First-principles data

KFeOS (Cmcm) / r2SCAN meta-GGA / net magnetization 0.00 μB/atom
Pd5Cd2In2 (No. 139) / r2SCAN meta-GGA / net magnetization 0.00 μB/atom
Zr5Sb3 (P63/mcm) / r2SCAN meta-GGA (remark: the magnetic order is undecided) / net magnetization 0.17 μB/atom
AgInGa2As2S2 (No. 26) / HSE06 hybrid DFT / net magnetization 0.00 μB/atom
ZrRuRhGa (F-43m) / revTPSS / net magnetization 0.00 μB/atom
BaInH5 (Pna21) / HSE06 hybrid DFT / net magnetization 0.00 μB/atom
Au2SbAsTe2 (P1) / r2SCAN+rVV10 / net magnetization 0.00 μB/atom
CuAlSiAs2S (No. 20) / r2SCANh / net magnetization 0.00 μB/atom